Calculated properties

substitutional hydrogen on an oxygen site, H_O, in amorphous indium gallium zinc oxide (In:Ga:Zn = 1:1:2) (average of 3 sites, each surrounded by 1 In + 2 Zn) was studied in DFT-HSE06 (remark: a learned potential made the glass; not checked against measurements), where its lowest single-hop barrier (charge +1, from H on metal to a hydroxyl) equals 1.19 eV and its lowest single-hop barrier (charge +1, H moves among the metals) equals 1.45 eV.

Within rev-vdW-DF2, CCCHCHCCC(ads) → CCHCHCC(ads) + C2(ads) on Ru(0001) (remark: not checked against measurements) is found to have a reaction energy (each species adsorbed separately) of -0.08 eV.

the Y–Te pair (neutral atoms, isolated) (lowest-lying state found, classical elastic scattering, repulsive part of the interaction, vs. relative kinetic energy) was studied in scalar-relativistic CCSD(T) (remark: not checked against measurements; less sure, as one determinant describes the pair poorly), where its momentum-transfer cross section (at 100 eV) equals 5.72 Å², its momentum-transfer cross section (at 300 eV) equals 3.49 Å², its momentum-transfer cross section (at 1000 eV) equals 1.89 Å² and its momentum-transfer cross section (at 3000 eV) equals 1.00 Å².

Within DFT-r2SCAN, an O vacancy near the interface of amorphous Al2O3 on amorphous InGaZnO4 (5.1 Å into the amorphous Al2O3 from interface 1, at a site bonded to 4 Al) (remark: one site in one model; a nearby site is lower; a lower state of another sort isn't counted; a lower structure may be missing; the same calculation in HSE06 missed its lab check) is found to have an effective correlation energy U (charge +1) of -0.14 eV.

Within PBEsol + Boltzmann transport with a constant mean free path, AlAu₂Hf₃ (Fd3̄m, cubic) (structure optimized with r2SCAN) (remark: not checked against measurements) is found to have a transverse orbital magnetoresistance Δρ/ρ (averaged over three axes, with field times mean free path at 100 T nm) of 6.3 %, a transverse orbital magnetoresistance Δρ/ρ (averaged over three axes, with field times mean free path at 1000 T nm) of 120 %, a longitudinal orbital magnetoresistance Δρ/ρ (averaged over three axes, with field times mean free path at 100 T nm) of 3.2 % and a longitudinal orbital magnetoresistance Δρ/ρ (averaged over three axes, with field times mean free path at 1000 T nm) of 32 %.

F-43m SiGe containing 2.2×10²⁰ cm⁻³ of Sb_Si defects (0.926% of Si sites) (ordered alloy, neutral dopants in a periodic supercell, undoped r2SCAN lattice parameters, without SOC) was studied in DFT-r2SCAN (remark: the same calculation in HSE06 missed its lab check), where its optical effective mass (undoped host with as many electrons in rigid bands) equals 0.315 m_e and its unscreened plasma energy (undoped host with as many electrons in rigid bands) equals 0.974 eV.

Within transition-state theory on optB88-vdW//r²SCAN+rVV10, the reaction [C4H12NSi]* + Mo(CO)6 → [C4H12NSi]Mo(CO)5* + CO at a full inhibitor layer of bis(dimethylamino)dimethylsilane (bound by SiMe2(NMe2)2 + H* → SiC4H12N* + C2H7N; 2.1 per nm²), less one molecule per cell, on amorphous SiO₂ film surface with an areal OH density of 4.1/nm² (A = 1.45 nm², P = 10 Pa) (remark: not checked against measurements; an unconfirmed saddle; one patch of a glass that a learned potential made; the reference layer relaxed to a lower form; the slab has a lower form; with estimated vibrations) is found to have a log10 of the rate constant of the reaction from the adsorbed state in s⁻¹ (250 °C) of -4.7.

The reaction MoCl5 → MoCl4* + Cl* at a full inhibitor layer of diethyl disulfide (bound by Et2S2 → 2 C2H5S*; 2.7 per nm²), less one molecule per cell, on clean W(110) surface (supercell area of 1.48 nm²) was studied in rev-vdW-DF2//r²SCAN+rVV10 (remark: not checked against measurements; the inhibitors move aside, over an unknown barrier), where its reaction energy (from the separated reactants to the adsorbed products) equals -5.73 eV.

A Si atom (bonded to 2 O at 1.65 to 1.68 Å and 2 Si at 2.42 to 2.61 Å; 2.5 Å from the defect's centre; 0.1 Å into the Si from the interface) at a Si vacancy (charge -1; spin moment 1 μB; 1.8 Å into the Si from the interface) in a stack of Si₄O₅N₂ film on the Si(001) substrate was studied in PBEsol ΔSCF on HSE06 geometries (remark: atoms' shifts narrowly missed their lab check; one small model of the interface; the frozen core made Si's shifts 12% too large in test molecules), where its initial-state part of the Si 2p shift (relative to the same atom without the defect) equals 0.24 eV and its final-state (screening) part of the Si 2p shift (relative to the same atom without the defect) equals -0.06 eV.

N on O's site in rutile SnO2 (P42/mnm) (charge +2, spin 1/2, about C1 symmetry, nucleus: Sn with 5 O at 1.94 to 2.44 Å and 1 N at 2.06 Å, 2.06 Å from the atom with the most spin) was studied in DD-PBE0 on HSE06 geometries (remark: this charge is never the stable one; the isotropic part lacks core polarization), where its isotropic ¹¹⁹Sn hyperfine coupling a equals 329 MHz and its axial ¹¹⁹Sn hyperfine coupling b (A∥ = a + 2b) equals 4.38 MHz.

Within r²SCAN+rVV10//rev-vdW-DF2, Mo(cyclo[C(CHCH₃)CHCHCHCHCH]) adsorbed on Mo(110) (remark: the same calculation in rev-vdW-DF2 missed its lab check) is found to have a formation energy (against Mo(s), CH4(g) and H2(g)) of 6.92 eV.

Within DFT (LDA), tetragonal (P42/nmc) ZrO2 with Al on 12.5% of the cation sites, Ti on 6.25% of the cation sites and compensating vacancies on 3.12% of the O sites (stress-free, one quasi-random Zr26Al4Ti2O62 cell) (remark: not checked against measurements) is found to have a mean optical permittivity of 5.28.

Within r²SCAN+rVV10, a shorted capacitor of wurtzite GaN (0001) between Pt(111) electrodes (8 cation planes thick, fcc Pt strained to fit the film, abrupt single-domain model, at the interface that the polarization points away from) (remark: not checked against measurements) is found to have a distance from the film's outermost cations to the electrode's first plane of 2.68 Å, a buckling of the electrode's first plane of 0.34 Å, a Bader charge of the nearer half of the electrode of 1.56 e/nm², a mean Bader charge of the film's outermost N of -1.36 e and a greatest height of the film's N beyond its outermost cations of 0.59 Å.

The reaction GaI3* → Ga vacancy + GaI3(g) at a top Ga atom (originally bonded to 5 F) on GaF₃(011̄2) at its fivefold site (cell area 2.01 nm²) was studied in ωB97M-V//r²SCAN+rVV10 (remark: not checked against measurements; a state may be metastable), where its desorption energy of the etch product equals 2.32 eV.

the gas-phase reaction CoCl(CO)4 → CoCl(CO)3 + CO was studied in a collision-limit estimate on r²SCAN-D4//PBE0-D3(BJ) (remark: not checked against measurements; a ground state's spin is unsure; at the collision or kT/h limit), where its log10 of an upper bound on the high-pressure rate constant in s⁻¹ (400 °C) equals 13.1.

Within LAK on r²SCAN geometries, an O atom (bonded to 1 In, 2 Ga and 1 Zn; 3.29 Å from the defect) at an O vacancy holding one H (charge -1; as H on metal; the missing O was bonded to 1 In, 1 Ga and 1 Zn; nearest metals Ga at 1.8 Å, Zn at 2.1 Å, In at 2.6 Å, Zn at 2.7 Å and Zn at 3.3 Å) in InGaZnO₄ (amorphous) (remark: such values missed their lab check; a learned potential made the glass; it may ionize in a larger cell; metals trap two of the electrons, and in HSE06 such forms are almost never as stable as charge +1; includes a lasting rearrangement of the glass) is found to have a quadrupole coupling C_Q of ¹⁷O of -2.44 MHz.